Simulation summary

Calculations on Rb₂ScInIBr₅ (space group P1, #1) with DFT (PBEsol) yield a formation energy per atom of -1.62 eV atom⁻¹. Calculations on NbWIr₆ (space group P6̄m2, #187) with rMS-RPBEl yield a formation energy per atom of -0.52 eV atom⁻¹. Calculations on SrCaZn (space group P4/nmm, #129) with DFT (PBEsol) yield a formation energy per atom of -0.08 eV atom⁻¹. Measurements on SnO2 (tetragonal, P42/mnm) find a formation enthalpy of -580.7 kJ/mol (298 K). Calculations on SnO2 (space group Cc) with MACE-MPA-0+D3(BJ) (machine-learned potential) yield a formation energy per atom of -1.48 eV atom⁻¹. Calculations on Pb2MgSe2Te (space group Immm) with SevenNet-0 (machine-learned potential) yield a formation energy per atom of -0.69 eV atom⁻¹. Calculations on La2Pd2Sn (space group Immm) with DFT (PBEsol) yield a formation energy per atom of -0.90 eV atom⁻¹. With DFT-LDA, we obtain for Bi2Sb2S3 (space group R-3m) a formation energy per atom of -0.31 eV atom⁻¹. With LAK, we obtain for Zr2Cu2Si2AsP (space group P4mm) a formation energy per atom of -0.65 eV atom⁻¹. With SG4, we obtain for Au₂ZnGeS₄ (space group I4̄2m, #121) a formation energy per atom of -0.17 eV atom⁻¹. Calculations on ZnAl2GeO6 (space group R3) with DFT (PBEsol) yield a formation energy per atom of -2.36 eV atom⁻¹. Calculations on BaSr₃Li₄Sb₄ (space group C2/m, #12) with DFT (PBEsol) yield a formation energy per atom of -0.97 eV atom⁻¹. Calculations on HfPtCuZn (space group F-43m) with DFT-LDA (remark: doubtful: it includes the strain energy of another functional's geometry) yield a formation energy per atom of -0.54 eV atom⁻¹. Calculations on Be₂SSe (space group I4̄2d, #122) with DFT (PBEsol) yield a formation energy per atom of -0.94 eV atom⁻¹. Calculations on MnGa₁₂ (space group Im3̄, #204) with DFT (r2SCAN) (remark: doubtful) yield a formation energy per atom of 0.04 eV atom⁻¹. Calculations on Mo₂H (space group I4₁/amd, #141) with DFT (PBEsol) yield a formation energy per atom of 0.06 eV atom⁻¹. Calculations on Ti₄Si₃Pd (space group P4/mmm, #123) with hybrid DFT (HSE06) yield a formation energy per atom of -0.64 eV atom⁻¹. Calculations on LiBaScP₂ (space group I4̄m2, #119) with hybrid DFT (HSE06) yield a formation energy per atom of -1.26 eV atom⁻¹. Calculations on SrAu₄P₂ (space group R3̄m, #166) with DFT (r2SCAN) yield a formation energy per atom of -0.31 eV atom⁻¹. With r2SCAN-L, we obtain for SnTiS2Se2 (space group P3m1) (remark: doubtful: it includes the strain energy of another functional's geometry) a formation energy per atom of -0.87 eV atom⁻¹. Calculations on ZrTiNi (space group P4/nmm, #129) with DFT (PBEsol) yield a formation energy per atom of -0.28 eV atom⁻¹. Calculations on Sn₂Se₃Te (space group P6̄m2, #187) with DFT-LDA (remark: doubtful: it includes the strain energy of another functional's geometry) yield a formation energy per atom of -0.12 eV atom⁻¹. Experiment gives Sb2S3 (orange) a formation enthalpy of -147.3 kJ/mol, or -0.3053 eV/atom. With DFT (PBEsol), we obtain for antimony(III) sulfide (Sb₂S₃) (space group Fdd2, #43) a formation energy per atom of -0.19 eV atom⁻¹. With DFT (r2SCAN), we obtain for PtZn (space group P4/nmm) a formation energy per atom of -0.38 eV atom⁻¹. In the lab, CrSi2 (C40, P6222) shows a formation enthalpy of -24 kcal/mol, or -0.347 eV/atom. With hybrid DFT (HSE06), we obtain for chromium disilicide (CrSi₂) (space group P4/mmm, #123) (remark: not the ground state) a formation energy per atom of -0.01 eV atom⁻¹. Calculations on HfZr₂GeO₈ (space group P2/m, #10) with hybrid DFT (HSE06) yield a formation energy per atom of -3.12 eV atom⁻¹. With DFT (PBEsol), we obtain for Al₅As₄Sb (space group I4̄, #82) a formation energy per atom of -0.36 eV atom⁻¹. With SCAN, we obtain for In₅NP₄ (space group I4̄, #82) (remark: doubtful: it includes the strain energy of another functional's geometry) a formation energy per atom of -0.24 eV atom⁻¹. With DFT (PBEsol), we obtain for SrMgAu₂Al₂ (space group P3̄m1, #164) a formation energy per atom of -0.60 eV atom⁻¹. With DFT (r2SCAN), we obtain for InGa₃N₃As (space group Cm, #8) a formation energy per atom of -0.14 eV atom⁻¹. Calculations on AgIn2SnBi (space group P3m1) with DFT (r2SCAN) yield a formation energy per atom of 0.07 eV atom⁻¹. Calculations on ScLa₂Y (space group P4/mmm, #123) with hybrid DFT (HSE06) yield a formation energy per atom of 0.04 eV atom⁻¹. Calculations on Na₂TlBiI₄Br₂ (space group P1, #1) with r2SCAN+D4 (remark: doubtful: it includes the strain energy of another functional's geometry) yield a formation energy per atom of -1.21 eV atom⁻¹.